| Compound | Space group | Case | Method | Result | lab value |
|---|---|---|---|---|---|
| BiNa2Sb | P4/mmm, no. 123 | - | r2SCAN+rVV10 | density 5.89 g/cm³; energy above competing phases 17 meV/atom; cohesive energy 2.30 eV/atom; states at Fermi level 0.30 per eV per atom | - |
| Ag3Mn3SbAs2 | P-62m, no. 189 | - | r2SCAN meta-GGA | density 7.42 g/cm³; cohesive energy 3.02 eV/atom; states at Fermi level 0.208 per eV per atom | - |
| TiRhLiO4 | Pmc21, no. 26 | non-spin-polarized | r2SCAN meta-GGA | density 5.10 g/cm³; cohesive energy 5.51 eV/atom | TiRhLiO4 (spinel, Fd-3m): density 4.94 g/cm³ (X-ray) |
| Mn2FeSn3 | Cmmm | - | GGA-PBE | density 7.83 g/cm³; energy above competing phases -6 meV/atom; cohesive energy 3.71 eV/atom; states at Fermi level 0.51 per eV per atom | - |
| SrCdOsO5 | C2/c | - | r2SCAN meta-GGA | density 7.18 g/cm³; energy above competing phases 80 meV/atom; cohesive energy 4.81 eV/atom | - |
| MoPO4 | Cmcm, no. 63 | - | r2SCAN+U | density 4.46 g/cm³; energy above competing phases -96 meV/atom | - |
| ThBeO3 | Pm-3m, no. 221 | - | r2SCAN meta-GGA | density 9.94 g/cm³; energy above competing phases 395 meV/atom; cohesive energy 6.96 eV/atom | - |
| Si3O7H2 | C2, no. 5 | - | r2SCAN meta-GGA | density 2.29 g/cm³; energy above competing phases 22 meV/atom; cohesive energy 5.72 eV/atom | Si3O7H2 (silhydrite): density 2.141 g/cm³ (measured specific gravity) |
| BiPd2Y5 | I4/mcm, no. 140 | - | r2SCAN meta-GGA | density 6.84 g/cm³; energy above competing phases 4 meV/atom; cohesive energy 4.64 eV/atom; states at Fermi level 0.71 per eV per atom | - |
| MnPb2SiO6 | R3, no. 146 | - | r2SCAN+U | density 6.32 g/cm³; energy above competing phases 47 meV/atom | - |
| ZrYBO5 | C2/c, no. 15 | - | GGA-PBE | density 4.83 g/cm³; energy above competing phases 171 meV/atom; cohesive energy 7.09 eV/atom | - |
| RbLiMgI4 | I222 | - | r2SCAN meta-GGA | density 3.48 g/cm³; energy above competing phases 3 meV/atom; cohesive energy 2.71 eV/atom | - |
| Au8BaAs | Immm, no. 71 | - | r2SCAN meta-GGA | density 13.98 g/cm³; energy above competing phases 69 meV/atom; cohesive energy 3.49 eV/atom; states at Fermi level 0.15 per eV per atom | - |
| Be3V2B | P63/mmc, no. 194 | - | r2SCAN meta-GGA | density 4.35 g/cm³; energy above competing phases 105 meV/atom; cohesive energy 4.84 eV/atom; states at Fermi level 0.47 per eV per atom | - |
| In2SiF6 | Fm-3m, no. 225 | - | r2SCAN meta-GGA | density 4.11 g/cm³; energy above competing phases 23 meV/atom; cohesive energy 4.37 eV/atom | - |
| monoclinic rubidium tantalate | C2/m, no. 12 | - | GGA-PBE | density 6.08 g/cm³; cohesive energy 6.27 eV/atom | - |